Calculated properties

With DFT (PBEsol), we obtain for YFe2 (Fd-3m) a cell volume per atom of 15.2 Å^3/atom.